Simulation summary

When tetragonal TiZr3N4H4 in I4mm is calculated with PET-MAD-S 1.6 (machine-learned potential) (remark: doubtful: the cell and its end members may not have kept one structure), the enthalpy of mixing ΔH_mix from the P4/nmm end members ZrNH and TiNH is 9.090 meV/atom. When V_Sr^{0} in tetragonal AlCa2Sr in P4/mmm (vs. pure elements, 32 atoms/cell) is calculated with PET-OMAD-S (machine-learned potential), the defect formation energy is 0.5 eV.